## a-Ta2O5 slab with 4.7 surface OH per nm², reaction Mo(CO)6 → Mo(CO)5* + CO, in-plane cell area 1.27 nm²
ωB97M-V//r²SCAN+rVV10 results
remark: not checked against measurements; one patch of a glass that a learned potential made; the slab has a lower form
final-state energy with products adsorbed, relative to reactants at infinite separation: -0.30 eV
overall reaction energy, separated reactants to separated products: 0.01 eV
by-product desorption energy: 0.31 eV